DFT results

Calculations on the 8-formula-unit perovskite SrHfO₃ cell containing 1 Al and 1 Nb in place of Hf atoms (lowest arrangement found, stress-free, space group P-1, pseudocubic axes a ≤ b ≤ c, single domain at 0 K and fixed strain) with LDA (remark: the same calculation in r2SCAN+rVV10 missed its lab check) yield an orientationally averaged static dielectric constant of 38.9, a static κ along the a axis of 36.9, a total (electronic + ionic) dielectric constant along b of 40.5 and a c-axis static dielectric constant of 39.4. Calculations on an unsupported (111) nanosheet comprising 5 cationic layers of orthorhombic Pca21-ZrO₂ (polar along c, each face carrying 3 H₂O per 46 Å² cell, with 1 H⁺ fewer on the positive face and 1 more on the negative face) with r2SCAN+rVV10 (remark: not checked against measurements) yield a mean length of the bonds from OH to its 2 coordinating metal ions at the positive polar termination of 2.21 Å, an average Bader charge of OH coordinated to 2 cations on the positively polarized surface of -0.70 e, a mean length of the bonds from OH to its 3 coordinating metal ions at the positive polar termination of 2.32 Å and an average Bader charge of OH coordinated to 3 cations on the positively polarized surface of -0.71 e. Calculations on AB-type thermal ALD of Ru on Ru(0001) (A = CpRu(CO)2Me, B = O₂) (doses: 10 Pa for 2 s then 100 Pa for 10 s, with 5 s purges) with a mean-field microkinetic model on RPBE//rev-vdW-DF2 (worse than guessing on published processes) (remark: this model missed its lab check; the model has no sink for the precursor's carbon, so any that stays limits growth; no growth of Ru, with solid RuO2 favoured; that may be false, as this functional puts deposition too far uphill) yield a net Ru GPC at 100 °C of 0.00 atoms/nm² and a net Ru GPC at 200 °C of 0.00 atoms/nm². Calculations on the Y_Hf defect in monoclinic hafnium dioxide (defect charge of -1) with PBEsol yield a dNN(Y–O) of 2.15 Å, a bond-stretching force constant k between Y and its nearest O neighbor of 6.7 eV/Å², a separation of yttrium from its 2nd nearest neighbouring oxygen atom of 2.15 Å, a k_stretch(Y–O) for the 2nd closest O atom to Y of 6.2 eV/Å², an Y–O distance (3rd nearest O atom) of 2.22 Å and a k_stretch(Y–O) for the 3rd nearest O of 4.9 eV/Å². Calculations on the gas-phase dissociation Rh(CNMe) → Rh + CNMe (CNMe: methyl isocyanide) with r2SCAN-D4//ωB97X-D3(BJ) (remark: not checked against measurements; a ground state's spin is unsure; an atom's spin-orbit lowering may be too small) yield a bond cleavage energy at 0 K of 2.33 eV. With harmonic transition-state theory on rev-vdW-DF2, we obtain for SiH₃N(CH₃)₂(a) → SiH₂N(CH₃)₂(a) + H(a) on the Si-terminated (111) face of NiSi₂ (remark: this method missed its lab check on barriers) a log10 of the rate constant of the forward reaction in s⁻¹ at 200 °C of 9.4, a log10 of the rate constant of the forward reaction in s⁻¹ at 300 °C of 9.8, a log10 of the rate constant of the forward reaction in s⁻¹ at 400 °C of 10.1, a common logarithm of the rate constant of the back reaction in s⁻¹ per site, at 300 °C and unit coverages of 6.3 and a log10 of the reactive sticking coefficient at 300 °C of -0.9. Calculations on the removal of one surface atom as H2O(g) on hydroxylated α-cristobalite SiO₂(101) (4.9 single silanols/nm²) after adsorption of 2.5 HCl/nm² (in-plane supercell area: 1.63 nm2) with r2SCAN+rVV10 (remark: not checked against measurements; an upper bound) yield a minimum removal energy over the sites sampled, any ligands coming from the surface of 0.86 eV. Calculations on an In atom (bonded to 5 O at 2.08 to 2.17 Å) in amorphous In-Ga-Zn oxide (In:Ga:Zn = 4:2:3) (defect-free, quenched sample 2) with r2SCAN with semicore states (remark: such values missed their lab check, which had only other elements; a learned potential made the glass) yield an indium-115 quadrupolar coupling C_Q of 314 MHz. Calculations on the reaction GaH(g) → GaH* (adsorption of a growth species) on GaN (0001) surface, 2×2, Ga adatoms, otherwise adsorbate-free (1.05 nm² simulation cell) with r2SCAN+rVV10 (remark: not checked against measurements) yield an E_ads (negative for exothermic adsorption) of -2.95 eV. With r2SCAN+rVV10, we obtain for Pca2_1 HfO₂:Si with 3.12% Si on the cation sublattice and 1.56% uncompensated O vacancies on the O sublattice (zero external stress, random alloy modelled by one Hf₃₁SiO₆₃ SQS) a Bader charge of Si (average) of 3.30 e, a Bader charge of Hf (average) of 2.69 e and a Bader charge of O (average) of -1.38 e. With ωB97M-V/C-PCM//B3LYP-D4, we obtain for the aqueous cleavage of the Ge-N bond of Ge(OH)3-NHGeH3 (a cluster model of germanium oxynitride) by HF2⁻ (3 further explicit waters, etchant at 1 mol/L, associative path) (remark: this method missed its lab check) a Gibbs energy of activation at 25 °C taken as the largest increase from the reactants or any preceding minimum of 34.7 kJ mol⁻¹ and a log10 of the reaction rate per bond in 1/s from the Eyring equation at 25 °C with 1 M etchant of 6.7. With r2SCAN + Boltzmann transport, we obtain for PtCd (P4/mmm) (remark: this method missed its lab check) a ρph along the a axis at 373 K of 5.67 uOhm cm, a ρph along the c axis at 373 K of 3.39 uOhm cm and a ρph,avg at 373 K (average over directions) of 4.63 uOhm cm. Calculations on an O atom (neighbours In at 2.08 Å (which has 5 O), In at 2.19 Å (5 O), In at 2.21 Å (5 O), In at 2.27 Å (5 O)) in non-crystalline In–Ga–Zn oxide with [In]:[Ga]:[Zn] = 10:1:1 (pristine, quenched model 1, 1 eV broadening, energies calibrated against the measured ZnO peak) with LAK with a full core hole on r2SCAN geometries (remark: such values missed their lab check; a learned potential made the glass) yield an O K-edge absorption onset at a cross section of 0.25 Mb of 531.31 eV, a center of mass of the O K-edge XAS spectrum between 528 and 548 eV of 538.29 eV, an O K-edge XAS peak position (1st of 2 peaks) of 532.9 eV and an O K-edge XAS peak position (peak 2 of 2) of 538.4 eV. Calculations on the decomposition of chemisorbed or physisorbed AlH(CH₃)I to surface-bound Al(CH₃)I and H on Al/Sc-terminated Al₃Sc(111) with rev-vdW-DF2 (remark: this method missed its lab check) yield an activation energy from the adsorbed reactant of 0.03 eV and a saddle-point energy with respect to the gaseous reactant of -1.90 eV. With transition-state theory on ωB97M(2)//PBE0-D3(BJ), we obtain for the gas-phase reaction GaCl2(NiPr2) → GaCl2(NHiPr) + propene (remark: not checked against measurements) a log10 of the high-pressure-limit rate constant in s⁻¹ at 200 °C of -19.4, a log10 of the high-pressure-limit rate constant in s⁻¹ at 300 °C of -13.6 and a log10 of the high-pressure-limit rate constant in s⁻¹ at 400 °C of -9.5. Calculations on rocksalt-structured AlN with substitutional Y at a cation fraction of 8.33% (zero external stress, random alloy modelled by one Al₄₄Y₄N₄₈ SQS) with PBEsol (remark: the same calculation in r2SCAN+rVV10 missed its lab check) yield an energy referenced to the wurtzite polymorph of 242.3 meV per formula unit.